First-principles data

When the aqueous reaction Si(NH2)2(OH)-NHSiH3 + HF2⁻ (Si–N scission, SiN_x cluster model) (no further explicit waters, etchant at 1 mol/L, associative path) is calculated with ωB97M-V/SMD//B3LYP-D4 (remark: this method missed its lab check; with so few waters the separated reactants lie too high, so the etchant seems too reactive), the electronic energy of the exit-channel complex relative to the separated-reactant asymptote is -92.5 kJ mol⁻¹.
We ran ωB97X-D3(BJ) on the protolytic elimination of C2H6 from Al(C2H5)I2 + HI to form AlI3 in the gas phase and found that its r_Al–I (new bond in product 1) is 2.43 Å, its MBO of the newly formed Al–I bond in product 1 is 1.29, its Hirshfeld partial charge on the Al atom of the first product is 0.35 e, its H-C distance (new bond, second product) is 1.10 Å and its MBO(H–C) for the new bond in the second product is 0.98.
We ran r2SCAN+rVV10 on a gain peak (mostly the antisymmetric deformation of CH3 bonded to N; the lower in wavenumber of 2 such) in the infrared difference spectrum (after less before, reacting groups only, field normal to the surface, 20 cm-1 line width) of the step Hf(NMe2)4 → Hf(NMe2)3* + NMe2* on bare (10-10) surface of GaN (1.0 nm² cell) (remark: the product may have lower forms) and found that its ν̃_harm is 1466 cm-1.
We ran RPBE//rev-vdW-DF2 on SiH2CH3 on tetragonal MoSi2(112), Si-terminated, precovered with N(CH3)2 (4.0 nm⁻²) (1.24 nm² cell) (remark: the same calculation in rev-vdW-DF2 missed its lab check on clean surfaces) and found that its ΔEf (vs. CH4(g), SiH4(g), H2(g)) is 1.07 eV and its adsorption energy difference from the bare surface (positive if weaker) is 1.23 eV.
When an O atom (bonded to 3 In and 1 Ga; 3.47 Å from the defect) at interstitial H (charge +1; as a hydroxyl; nearest metals Ga at 2.3 Å, In at 2.7 Å, Ga at 3.1 Å, In at 3.3 Å and Ga at 3.3 Å) in a-In-Ga-O (cation ratio In:Ga = 1:2) is calculated with LAK on r2SCAN geometries (remark: such values missed their lab check; a learned potential made the glass), the ¹⁷O QCC (C_Q) is 3.06 MHz.
When an ordered alloy with osmium at a site fraction x = 1/16 on the tungsten sublattice of tungsten (space group Im-3m) (neutral W15Os cell of symmetry Pm-3m, in tension along [100], other stresses relaxed) is calculated with GGA-PBEsol, the true stress in tension at 12.5% strain is 26.0 GPa, the true stress in tension at 13.8% strain is 25.4 GPa and the true stress in tension at 15% strain is 24.2 GPa.
When Zn migration by the vacancy mechanism in NbSi2 (space group P6222) (on Si's site, paired with a vacancy of Si) is calculated with r²SCAN (remark: this method missed its lab check), the activation energy for diffusion with a frozen-in vacancy concentration is 0.83 eV.
When the rupture of the Sn–O linkage of SnF3–OSi(OH)3 (a molecular model of tin silicate) on reaction with HCl in water (3 further explicit waters, etchant at 1 mol/L, its parts already together, a path on which the metal first binds the new group) is calculated with r2SCAN-D4/SMD//B3LYP-D4 (remark: this method missed its lab check; includes the metal's uptake of water; the metal may hold too few waters; forms with a further bridge, which can be much lower, were left out), the G_rel of the product complex (25 °C, reference: infinitely separated reactants) is -137.2 kJ mol⁻¹.
When an interstitial H defect in the near-interface region of an amorphous SiO2/monolayer MoS2 stack (7.7 Å into the amorphous SiO2 from interface 2, bonded to 1 O at charge +1, bonded to 1 Si at charge -1) is calculated with r2SCAN+rVV10 (remark: one site in one model; the same calculation in HSE06 missed its lab check), the CTL (+1/-1) referenced to the VBM of single-layer MoS2 is 1.72 eV.
We ran HSE on Pd diffusing interstitially in zinc-blende ZnS (path: the lowest for long-range travel, charge 0) (remark: not checked against measurements) and found that its migration barrier is 0.40 eV, its activation volume for migration (positive when the barrier increases with pressure) is 4.2 Å^3, its strain derivative of the migration barrier for biaxial strain in the (001) plane (tensile positive), minimum over orientations is -17 meV/%, its biaxial strain sensitivity of the activation energy for migration, (001) plane, tension positive, signed maximum over orientations is -15 meV/%, its min. dE_m/dε over orientations (uniaxial stress ∥ [110], tensile ε > 0) is -19 meV/% and its maximum strain derivative of the migration barrier over orientations, uniaxial stress along [110] (tensile strain positive) is 4 meV/%.
When tin-doped InSb (F-43m) with a dopant concentration of 4.5×10²⁰ atoms/cm³ (3.12% of the indium replaced) (periodic array of neutral dopants, at the undoped r2SCAN+rVV10 lattice, no spin-orbit coupling) is calculated with LAK on r2SCAN geometries (remark: not checked against measurements), the electron–dopant scattering potential (rms matrix element × cell volume) for states 0.83 Å⁻¹ apart and 0.74 eV from the band edge is 180 eV Å³.
We ran rev-vdW-DF2 on the band of the skeletal bend at C bonded to three C and Hf (mixed with the C-C stretch of CH3 bonded to C; the higher in wavenumber of 2 such; 2 modes per cell) at the reacting site after the step O-H* + Hf(MeCp)2Me(OMe) → O-Hf(MeCp)Me(OMe)* + MeCpH on Q³ α-cristobalite SiO2(101) surface (4.9 SiOH nm⁻²) (1.6 nm² cell) (remark: not checked against measurements; the product may have lower forms) and found that its per-cell infrared absorption intensity for light polarized normal to the surface is 0.8 km/mol.